At the r2SCAN ΔSCF level, a metal with a share of the trapped electrons at an O vacancy (charge 0) in amorphous Ga-Zn oxide (Ga:Zn = 1:1) (remark: not checked against measurements; a learned potential made the glass) shows an average Ga 2p binding energy shift for 10 sites occupied by Ga, with respect to the Ga average in the defect-free film of -0.43 eV, a minimum Ga 2p core-level shift (CLS) across 10 Ga sites, referenced to the mean Ga binding energy in the defect-free film of -0.66 eV, an Eb(Ga 2p, highest of 10 Ga sites) − Eb(Ga 2p, defect-free film mean) of -0.10 eV, a 1σ spread of the Ga 2p core-level binding-energy shift over 10 sites where that atom is Ga of 0.16 eV, an average Zn 2p binding energy shift for 5 sites occupied by Zn, with respect to the Zn average in the defect-free film of 0.09 eV and a minimum Zn 2p core-level shift (CLS) across 5 Zn sites, referenced to the mean Zn binding energy in the defect-free film of -0.22 eV. At the PBE0-D3(BJ)//ωB97X-D3(BJ) level, the product complex of the gas-phase reaction Hf(CH3O)(MeCp)2(CH3) + Si(NH2)4 → Hf(NHSi(NH2)3)(MeCp)2(CH3) + CH3OH (singlet; second reactant: a molecular model of an amino group; surface modeled: silicon nitride) (remark: not checked against measurements) shows a relative enthalpy ΔH at 298 K (isolated reactants taken as zero) of 16.5 kJ mol⁻¹. At the HSE06+rVV10 on r2SCAN+rVV10 geometries level, single Sb atom on S-deficient freestanding monolayer 1T-HfS2, with a closest pair of S atoms removed from the top and bottom surfaces (remark: not checked against measurements; may not be converged; leaving the opening costs more) shows an activation energy for penetration of the sheet from the site where it lands of 2.49 eV. According to transition-state theory on optB88-vdW//r2SCAN+rVV10, the reaction O-[C3H9Si]* + AlMe3 → O-AlMe2* + [C3H9Si]Me (AlMe3 = trimethylaluminium) at a full inhibitor layer of (dimethylamino)trimethylsilane (bound by SiMe3(NMe2) + H* → SiC3H9* + C2H7N; 2.7 per nm²), less one molecule per cell, on non-crystalline Al2O3 with 7.2 surface OH groups per square nanometer (cell footprint 1.11 nm², gas pressure set to 10 Pa) (remark: not checked against measurements; from a constrained structure, not a true saddle; one patch of a glass that a learned potential made; the slab has a lower form; with estimated vibrations) has a log10(k/s⁻¹) from the adsorbed state at 250 °C of -7.4. At the PBEsol + Landauer transport level, the bcc-Mo(110)/hcp-Ti(0001)/bcc-Mo(110) trilayer with 2 atomic layers of Ti (lowest layer listed first, matched at 15:14:15 surface cells, strain within 0.9%, close-packed rows parallel) (remark: the same calculation in r2SCAN missed its lab check on sharp joins of pure metals; an idealized interface; a layer is distorted or partly rebuilt) shows a resistance–area product (RA) of 1.35 fΩ m², a mean electron reflection probability of 61.8 % and a Landauer conductance per unit cross-sectional area of 0.4566 ×10¹⁵ S/m². At the r2SCAN meta-GGA level, a bromine dopant on an oxygen site in monoclinic HfO2 [P21/c] (O site with 3 Hf ligands, mean bond length 2.08 Å, net spin moment 1 μB when the charge is +2 and 0 μB when it is +1) (remark: it has rearranged away from the named sites; one charge is never the lowest (negative U); the host also self-traps holes; from an extrapolated curve; such barriers missed their lab check, and real ones can be far lower) shows a classical barrier to hole trapping by the defect in charge state +1, from configuration-coordinate curves of 0.23 eV and a Marcus barrier for hole capture in charge state +1 of 0.25 eV. According to PW6B95-D3(BJ)//ωB97X-D3(BJ), the gas-phase ligand exchange AlCl3 + Si2H6 → AlHCl2 + SiH3SiH2Cl (remark: not checked against measurements) has a ΔHr(T = 298 K) of 59.2 kJ mol⁻¹. According to B2GP-PLYP-D3(BJ)//ωB97X-D3(BJ), the gas-phase dissociative ionization e⁻ + WMe → W + CH3⁺ + 2 e⁻ (remark: not checked against measurements; a ground state's spin is unsure) has a thermodynamic threshold (T = 0 K) of 12.52 eV. At the r2SCAN-D4//ωB97X-D3(BJ) level, the gas-phase ion-pair formation e⁻ + AlMe(OiPr) → Al(OiPr)⁺ + CH3⁻ + e⁻ (remark: not checked against measurements) shows a thermodynamic threshold (T = 0 K) of 9.92 eV. According to ωB97X-D3(BJ), gaseous Hf(NH2)(NMe2)2 (name: amidobis(dimethylamido)hafnium) has a zero point energy (ZPE) of 5.101 eV. At the r2SCAN meta-GGA level, an O atom (bonded to 3 In at 2.07 to 2.17 Å) in amorphous In-Ga-Zn oxide (In:Ga:Zn = 2:1:1) (defect-free, quenched sample 2) (remark: such values missed their lab check; a learned potential made the glass) shows a C_Q (e²qQ/h) of ¹⁷O of 4.04 MHz and a ηQ of 0.76. According to DFT (PBEsol), Hf0.5Zr0.5O2 + 3.12 at.% Gd + 3.12 at.% Ta (cation basis), orthorhombic Pbca, antipolar (zero stress, one Hf15Zr15GdTaO64 special quasirandom structure (SQS)) (remark: not checked against measurements) has a min(apc, bpc, cpc) of 5.014 Å, a median of the three pseudocubic lattice parameters of 5.066 Å and a longest edge of the pseudocubic cell of 5.237 Å. At the RPBE + harmonic transition-state theory on rescaled r2SCAN geometries and vibrations level, C migration by the interstitial mechanism in Ru [P63/mmc] (in the slowest direction, within the (001) plane) (remark: the same calculation in r2SCAN missed its lab check on diffusivities) shows a common logarithm of the diffusion constant in m² s⁻¹ at 100 °C of -26.5, a common logarithm of the diffusion constant in m² s⁻¹ at 400 °C of -17.4, a common logarithm of the diffusion constant in m² s⁻¹ at 800 °C of -13.2, an apparent activation energy of the diffusion coefficient at 400 °C of 1.51 eV and a base-10 logarithm of the Arrhenius prefactor for diffusion in m²/s at 400 °C of -6.1. At the DD-PBE0 level, an interstitial H2 molecule in 3:1:1 amorphous In-Ga-Zn oxide (ratio In:Ga:Zn) (remark: a learned potential made the glass; not checked against measurements) shows a H2 dissociation barrier standard deviation (lowest single hop to M–H + OH, over sites next to voids, defect charge 0) of 0.20 eV and a σ of the lowest single-hop migration energy Em of H2 over void-adjacent sites (q = 0) of 0.56 eV. According to RPBE on r2SCAN geometries, the recoil ejection of CH3 from the surface of Si(111), with one CH3 on each top Si atom (recoil group: whole CH3, direction: outward normal, surface attachment: 1 C-Si bond, depth of group's C below highest atom: 0.40 Å, cell: 1.15 nm², temperature: 0 K) (remark: the same calculation in r2SCAN missed its lab check on differences between elements' cohesive energies) has an unrelaxed removal energy of neutral CH3 (all atoms fixed) of 3.11 eV. At the rev-vdW-DF2 level, the reaction Ta(CH3O)5(g) + Si2Cl6(g) → TaSi2(s) + 5 CO(g) + 9/2 H2(g) + 6 HCl(g) (remark: this method missed its lab check, putting depositions too far uphill) shows an electronic energy of reaction of 14.70 eV, a Gibbs free energy of reaction at 200 °C and 1 bar partial pressure of each gas of 4.25 eV, a Gibbs free energy of reaction at 300 °C and 1 bar partial pressure of each gas of 2.46 eV and a Gibbs free energy of reaction at 400 °C and 1 bar partial pressure of each gas of 0.67 eV. At the r2SCAN-D4//ωB97X-D3(BJ) level, the gas-phase dissociative ionization e⁻ + TaF5(CO) → TaF5 + CO⁺ + 2 e⁻ (remark: not checked against measurements) shows a thermodynamic threshold (T = 0 K) of 14.24 eV. According to r2SCAN-D4/SMD//B3LYP-D4 with no outer waters, the aqueous conversion of [Cu(C2H8N2)(H2O)3]²⁺ (square pyramidal, doublet, ligand bound by 2 amine N) to [Cu(C2H8N2)(H2O)2]²⁺ (square planar, doublet, ligand bound by 2 amine N) (balanced by liquid water; ligand, in any protonation state: ethylenediamine) (remark: not checked against measurements) has a standard Gibbs free energy change at 25 °C of 15.4 kJ mol⁻¹. According to rev-vdW-DF2, BH2 adsorbed on Ir(211) (remark: some starts fell apart, so it may be short-lived) has a shortest B-Ir distance (adsorbate B, surface Ir) of 2.05 Å, a shortest H-Ir distance (adsorbate H, surface Ir) of 1.79 Å and a d(B–H) in the adsorbate of 1.37 Å. At the a collision-limit estimate on ωB97M-V//PBE0-D3(BJ) level, the gas-phase reaction GaHCl2 → GaHCl + Cl (remark: not checked against measurements) shows an upper-bound log10 k(p→∞) at 200 °C, with k in s⁻¹ of -29.6, an upper-bound log10 k(p→∞) at 300 °C, with k in s⁻¹ of -21.5 and an upper-bound log10 k(p→∞) at 400 °C, with k in s⁻¹ of -15.8. According to RPBE//rev-vdW-DF2, CH3CH(CH3)NH surface species on a CoSi2(111) slab with silicon termination (remark: the same calculation in rev-vdW-DF2 missed its lab check) has a formation energy taking CH4(g), NH3(g) and H2(g) as reference states of 2.24 eV. At the r2SCAN meta-GGA level, an In atom (neighbours O at 2.12, 2.15, 2.19 and 2.21 Å; H at 1.80 Å; nearest metal Ga at 3.31 Å; 1.8 Å from the defect) at an O vacancy holding one H (charge +1; as H on metal; the missing O was bonded to 1 In and 2 Ga; nearest metals In at 2.0 Å, Ga at 2.7 Å, Ga at 2.9 Å, Zn at 3.2 Å and Zn at 3.3 Å) in amorphous InGaZnO4 of low density (4.75 g/cm³) (remark: not checked against measurements; a learned potential made the glass; includes a lasting rearrangement of the glass; without the cell's charged background, about 0.2 eV higher per unit of positive charge; with the core hole its sign may differ) shows an In 1s binding energy shift without final-state effects, relative to the In average in the defect-free film of 0.20 eV and an initial-state ΔBE(In 1s) vs. the same atom without the defect of -0.05 eV. According to r2SCAN meta-GGA, mode I cleavage on (100) in cubic TiC (titanium carbide) [Fm-3m] (interlayer spacing 2.16 Å at the cut, mixed Ti/C termination on both faces) (remark: not checked against measurements) has a Griffith work of fracture after relaxation in a 1×1 in-plane cell (both fracture surfaces together) of 3.56 J/m2, a rigid W_sep (both faces together, unrelaxed) of 3.83 J/m2, a critical cleavage stress σc for rigid separation of 31.6 GPa, a separation δ at maximum traction of 0.45 Å and an unrelaxed cleavage energy per broken bond of 1.12 eV. At the HSE06 hybrid DFT level, an O vacancy near the interface of amorphous Al2O3 on β-Ga2O3(-201) (3.1 Å into the β-Ga2O3 from interface 2, at a site bonded to 3 Ga) (remark: one site in one model) shows a net magnetic moment (spin only) in charge state +1 of 1 μB, a shortest Ga–Ga internuclear distance across the vacancy with defect charge q = +1 of 3.31 Å and a largest atomic Hirshfeld spin population, on Ga, charge state +1 of 0.44 μB.